First-principles data

SrCdFe<sub>2</sub>O<sub>6</sub> (space group #155) | DFT-r2SCAN | shear modulus of elasticity 64 GPa | Young modulus 172 GPa
In<sub>2</sub>SbTe<sub>2</sub> (space group #8) | r2SCAN+rVV10 | formation energy per atom -0.28 eV/atom
Mg<sub>2</sub>SiO<sub>4</sub> (space group #82) | DFT-r2SCAN | calculated band gap E<sub>g</sub> 4.56 eV [measured: Mg2SiO4 (forsterite, Pnma): band gap 8.7 eV (300 K, normal-incidence specular reflectance)]
Cu<sub>4</sub>Ti<sub>3</sub>O<sub>8</sub> (space group #10), (100) facet | DFT-r2SCAN (remark: perhaps lowered by a distortion) | surface energy 0.57 J/m²
ZrNiCu<sub>2</sub> (space group #12) | DFT-r2SCAN | V/N 13.7 Å³ per atom
Ba<sub>6</sub>Bi<sub>2</sub>O<sub>11</sub> (space group #1) | DFT-HSE06 | calculated E<sub>g</sub>^dir 3.31 eV
NaCoO<sub>2</sub> (space group #33), (110) facet | DFT-r2SCAN (remark: may be polar) | surface energy 0.64 J/m²
ScV<sub>2</sub>Re<sub>3</sub>C<sub>4</sub> (space group #194), (10-11) facet | DFT-r2SCAN | surface energy 2.76 J/m²